First-principles data

Q: What does DFT-HSE06 give for RbLiMoO4 [P31c] (+1% biaxial strain in the (0001) plane)?
A: The cell parameter a is 5.636 Å, the c is 9.535 Å, the density ρ is 3.196 g cm⁻³, the average nearest-neighbor distance ⟨d$_{NN}$⟩ is 1.951 Å, the shortest Li–neighbor distance in the first coordination shell is 1.930 Å and the largest Li–ligand distance in the first coordination shell is 1.957 Å.

Q: What does DFT-r2SCAN give for Sc$_2$Al$_3$SiGe [P$\bar{1}$] (+1.5% (001) biaxial strain)?
A: The cell parameter a is 5.300 Å, the unit-cell edge length b is 7.644 Å, the c is 7.550 Å, the density ρ is 3.650 g cm⁻³, the average nearest-neighbor distance ⟨d$_{NN}$⟩ is 2.592 Å and the shortest Ge–neighbor distance in the first coordination shell is 2.411 Å.

Q: What does DFT-HSE06 give for SrPbGe$_2$O$_6$ [Fm$\bar{3}$m]?
A: The cell parameter a is 7.635 Å, the density ρ is 8.000 g cm⁻³, the average nearest-neighbor distance ⟨d$_{NN}$⟩ is 2.067 Å, the shortest O–neighbor distance in the first coordination shell is 1.909 Å and the largest O–ligand distance in the first coordination shell is 1.909 Å.

Q: What does DFT-r2SCAN give for SrPdCu4 [P-6m2] (+0.75% biaxial strain in the (0001) plane)?
A: The cell parameter a is 5.274 Å, the c is 4.087 Å, the density ρ is 7.560 g cm⁻³, the average nearest-neighbor distance ⟨d$_{NN}$⟩ is 2.617 Å, the shortest Pd–neighbor distance in the first coordination shell is 2.576 Å and the largest Pd–ligand distance in the first coordination shell is 2.576 Å.

Q: What does DFT-r2SCAN give for Ni$_5$B$_2$ [Cmmm] (FM)?
A: The cell parameter a is 3.039 Å, the unit-cell edge length b is 15.16 Å, the c is 2.759 Å, the density ρ is 8.231 g cm⁻³ and the average nearest-neighbor distance ⟨d$_{NN}$⟩ is 2.044 Å.

Q: What does DFT-r2SCAN give for Y4PtAl3 [Pmm2] (-4.5% biaxial strain in the (010) plane)?
A: The cell parameter a is 3.715 Å, the unit-cell edge length b is 4.571 Å, the c is 10.78 Å, the density ρ is 5.728 g cm⁻³, the average nearest-neighbor distance ⟨d$_{NN}$⟩ is 2.834 Å and the shortest Al–neighbor distance in the first coordination shell is 2.741 Å.

Q: What does DFT-PBEsol give for PbMn$_2$Cl$_6$ [P$\bar{3}$1m] (+1% [0001] uniaxial strain)?
A: The cell parameter a is 6.427 Å, the c is 6.239 Å, the density ρ is 3.941 g cm⁻³, the average nearest-neighbor distance ⟨d$_{NN}$⟩ is 2.538 Å, the shortest Mn–neighbor distance in the first coordination shell is 2.494 Å and the largest Mn–ligand distance in the first coordination shell is 2.494 Å.

Task: estimate the DFT-r2SCAN result for CaMgZn$_2$Al$_2$ [P$\bar{3}$m1].
Answer: cell parameter a 4.407 Å, c 7.060 Å, density ρ 3.484 g cm⁻³ and average nearest-neighbor distance ⟨d$_{NN}$⟩ 2.729 Å

Task: estimate the DFT-PBEsol result for TiCo$_4$Ge$_3$ [I4/mmm] (+1.2% (001) biaxial strain).
Answer: cell parameter a 4.128 Å, c 11.28 Å, density ρ 8.665 g cm⁻³, average nearest-neighbor distance ⟨d$_{NN}$⟩ 2.470 Å, shortest Ti–neighbor distance in the first coordination shell 2.510 Å and largest Ti–ligand distance in the first coordination shell 2.919 Å

Task: estimate the DFT-r2SCAN result for Cu$_6$InSn [P$\bar{6}$m2].
Answer: cell parameter a 5.497 Å, c 4.278 Å, density ρ 9.119 g cm⁻³, average nearest-neighbor distance ⟨d$_{NN}$⟩ 2.605 Å, shortest Cu–neighbor distance in the first coordination shell 2.564 Å and largest Cu–ligand distance in the first coordination shell 2.933 Å

Q: What does r²SCAN+rVV10 give for Mo2NbPtSe8 [P2/m] (at 2 GPa)?
A: The cell parameter a is 6.128 Å, the unit-cell edge length b is 3.461 Å, the c is 11.70 Å, the density ρ is 7.437 g cm⁻³, the average nearest-neighbor distance ⟨d$_{NN}$⟩ is 2.540 Å and the mean bond length between the Nb site and its 6 nearest neighbours is 2.596 Å.

Q: What does DFT-r2SCAN give for La$_2$Ir$_3$NiP$_4$ [P$\bar{4}$m2]?
A: The cell parameter a is 4.219 Å, the c is 9.467 Å and the density ρ is 10.22 g cm⁻³.

Q: What does DFT-r2SCAN give for Ca2RuBiO6 [C2/m]?
A: The cell parameter a is 9.748 Å, the unit-cell edge length b is 5.761 Å, the c is 5.754 Å, the density ρ is 5.963 g cm⁻³, the average nearest-neighbor distance ⟨d$_{NN}$⟩ is 2.074 Å and the ∠(a, c) of the conventional cell is 123.1 degrees.

Q: What does DFT-HSE06 give for Na2CO3 [P63/mmc] (-1% biaxial strain in the (0001) plane)?
A: The cell parameter a is 5.166 Å, the c is 6.348 Å, the density ρ is 2.399 g cm⁻³, the average nearest-neighbor distance ⟨d$_{NN}$⟩ is 1.673 Å, the shortest Na–neighbor distance in the first coordination shell is 2.328 Å and the largest Na–ligand distance in the first coordination shell is 2.592 Å.
In experiments on unstrained Na2CO3 (C2/m), the density is 2.44 g/cm³. In experiments on unstrained Na2CO3 (α, Na2SO4(I) type, P63/mmc), a = 5.22, c = 6.75 Å (high-temperature hexagonal phase).

Q: What does DFT-r2SCAN give for ordered Cd$_{0.375}$Zn$_{0.625}$Te [R3m] (pressurized to 6 GPa)?
A: The cell parameter a is 4.270 Å, the c is 84.89 Å, the density ρ is 6.262 g cm⁻³, the average nearest-neighbor distance ⟨d$_{NN}$⟩ is 2.603 Å, the shortest Te–neighbor distance in the first coordination shell is 2.556 Å and the largest Te–ligand distance in the first coordination shell is 2.721 Å.

Q: What does DFT-r2SCAN give for Ti$_2$WAl$_2$ [C2/m] (+2.4% (001) biaxial strain)?
A: The cell parameter a is 13.21 Å, the unit-cell edge length b is 4.582 Å, the c is 2.781 Å, the density ρ is 6.727 g cm⁻³, the average nearest-neighbor distance ⟨d$_{NN}$⟩ is 2.684 Å and the shortest Ti–neighbor distance in the first coordination shell is 2.739 Å.